Q: What does HLE17 give for K2SrTa2O7 (I4/mmm)?
A: The electron effective mass is 0.50 m_e.

Q: What does SOGGA give for SrMnNiGe2 (C2) (remark: doubtful: it includes the strain energy of another functional's geometry)?
A: The energy relative to the I-4m2 order is 40.58 meV/atom.

Q: What does PBEsol give for Co4MnTi (F-43m, #216)?
A: The magnetic moment is 1.29 μB/atom.

Task: estimate the r2SCAN result for Zn3Pt5 (Cmmm, #65) ([001] axis strained uniaxially by -1%).
Answer: lattice constant a 7.420 Å, lattice constant b 7.974 Å, lattice constant c 3.933 Å, density 16.72 g/cm³, mean distance to the nearest neighbour 2.664 Å and shortest distance from Pt to its first shell of neighbours 2.592 Å